- CdZnTe2 (space group P-4m2, tetragonal), at a pressure of 4.5 GPa: r2SCAN a 4.332 Å, c lattice constant 6.234 Å, density 6.146 g/cc, mean NN distance 2.632 Å, min. Cd–1NN distance 2.747 Å, longest Cd–neighbour distance in the first coordination sphere 2.747 Å
- MnHgTe2 (space group P-4m2, tetragonal), biaxially strained by +0.75% in the (001) plane: PBE a 4.604 Å, c lattice constant 6.349 Å, density 6.301 g/cc, mean NN distance 2.758 Å, min. Te–1NN distance 2.717 Å, longest Te–neighbour distance in the first coordination sphere 2.881 Å
- Ti2SrBaO6 (space group Amm2, orthorhombic): PBE a 3.948 Å, unit-cell edge length b 7.898 Å, c lattice constant 8.228 Å, density 5.394 g/cc, mean NN distance 2.068 Å
- CoMo2WB3 (space group Cmcm, orthorhombic): PBE a 3.173 Å, unit-cell edge length b 8.463 Å, c lattice constant 10.77 Å
- Pb4As (space group I4/mmm, tetragonal): PBE a 3.705 Å, c lattice constant 21.72 Å, density 10.06 g/cc, mean NN distance 3.255 Å
- Al2NP (space group P3m1, trigonal), biaxially strained by -0.5% in the (0001) plane: PBEsol a 3.440 Å, c lattice constant 5.790 Å, density 2.769 g/cc, mean NN distance 2.022 Å, min. N–1NN distance 1.899 Å, longest N–neighbour distance in the first coordination sphere 2.043 Å
- FeSr2SO6 (space group Fm-3m, cubic): PBEsol a 7.563 Å, density 5.513 g/cc, mean NN distance 1.951 Å
- Pb2Os3Y (space group P6/mmm, hexagonal), at a pressure of 3 GPa: PBEsol a 5.586 Å, c lattice constant 4.381 Å, density 15.07 g/cc, mean NN distance 2.804 Å, average of the 18 shortest interatomic distances from the Y site 3.441 Å